Simulation summary

Crystal, Symmetry, Theory, ΔHf [eV atom⁻¹], observed
monoclinic PSI3, P2_1/m, r2SCAN+rVV10, -0.1, -
tetragonal lutetium oxychloride (LuOCl), P4/nmm, rev-vdW-DF2, -3.2, LuOCl (phase not stated): formation enthalpy -990 kJ/mol (298 K)
orthorhombic ScIrS3, Pnma, r2SCAN+rVV10, -1.2, -
cubic Sr2HgPb, Fm-3m, r²SCAN, -0.7, -
trigonal NaCuNb2S4, P3m1, r2SCANh, -1.2, -
trigonal YCuZnP2, P3m1, r²SCAN, -0.9, -
rhombohedral Sr2MnWO6, R-3, r2SCAN+U, -2.6, -
Mn3Ni6Ge4, P6/mmm, r²SCAN, -0.1, -
orthorhombic Y2MnCrO7, Imma, r2SCAN+U, -2.9, -
orthorhombic PbFeU6O16, Immm, r2SCAN+U+rVV10, -3.3, -
tetragonal CrGeP2, I-42d, GGA-PBE, 0.0, -
tetragonal MgCoSi, P4/nmm, r²SCAN, -0.3, -
WOsGe, F-43m, GGA-PBE, 0.1, -
tetragonal InAlP2, I-42d, r²SCAN, -0.6, -
trigonal LiMo2S4F, P-3m1, r2SCAN+rVV10, -1.5, -
trigonal lead dioxide (PbO2), P-3m1, HSE06+D3, -0.6, "PbO2 (plattnerite, P42/mnm): formation enthalpy -277.4 kJ/mol (298.15 K)"